Simulation summary

With r²SCAN+rVV10, we obtain for Pbcn W2C (010) grown on R-3 Mo3Te4 (10-11) a work of separation of 2.24 J/m², a shortest distance across of 2.73 Å and a contact potential of -0.437 eV.

Calculations on Cmcm BaPd (010) grown on P6/mmm TaB2 (10-11) with r²SCAN+rVV10 yield a work of separation of 1.35 J/m², a shortest distance across of 2.87 Å and a contact potential of -2.39 eV.